LiGa(SeO4)2 in C2/m, no. 12 by DFT-r2SCAN -> mean Bader charge (Li) 0.92 e, mean Bader charge (Ga) 2.10 e, mean Bader charge (Se) 3.01 e, mean Bader charge (O) -1.13 e
Ca2RhIn in Cm by r2SCAN+rVV10 -> mean Bader charge (Ca) 1.23 e, mean Bader charge (Rh) -1.81 e, mean Bader charge (In) -0.65 e
Nd3Pt2 in R-3 by DFT-r2SCAN -> mean Bader charge (Nd) 1.30 e, mean Bader charge (Pt) -1.95 e
SrMgAgAl2 in Imm2, no. 44 by DFT-r2SCAN -> mean Bader charge (Sr) 1.36 e, mean Bader charge (Mg) 1.42 e, mean Bader charge (Ag) -1.79 e, mean Bader charge (Al) -0.49 e
Ag5Au2Zn12 in C2/m, no. 12 by DFT-r2SCAN -> mean Bader charge (Ag) -0.26 e, mean Bader charge (Au) -0.86 e, mean Bader charge (Zn) 0.25 e
C20H14Br2 in P21/c, no. 14 by r2SCAN+rVV10 -> mean Bader charge (C) -0.02 e, mean Bader charge (H) 0.05 e, mean Bader charge (Br) -0.09 e
C11H7Br2N5O6 in P-1 by r2SCAN+rVV10 -> mean Bader charge (C) 0.48 e, mean Bader charge (H) 0.32 e, mean Bader charge (O) -0.73 e, mean Bader charge (N) -0.63 e, mean Bader charge (Br) -0.03 e
Y2Ni4ZnP3 in P-4m2, no. 115 by DFT-r2SCAN -> mean Bader charge (Y) 1.75 e, mean Bader charge (Ni) -0.23 e, mean Bader charge (Zn) 0.11 e, mean Bader charge (P) -0.90 e
La2Pd4AuAs3 in P-4m2, no. 115 by DFT-r2SCAN -> mean Bader charge (La) 1.68 e, mean Bader charge (Pd) -0.41 e, mean Bader charge (Au) -0.49 e, mean Bader charge (As) -0.41 e
Ni3MnSe6 in R3 by DFT-r2SCAN -> mean Bader charge (Ni) 0.55 e, mean Bader charge (Mn) 1.12 e, mean Bader charge (Se) -0.46 e
Co5Ni4Pt in P1, no. 1 by DFT-r2SCAN -> mean Bader charge (Co) 0.19 e, mean Bader charge (Ni) -0.03 e, mean Bader charge (Pt) -0.82 e
monoclinic SrIrO3 by DFT-r2SCAN -> mean Bader charge (Sr) 1.64 e, mean Bader charge (Ir) 1.69 e, mean Bader charge (O) -1.11 e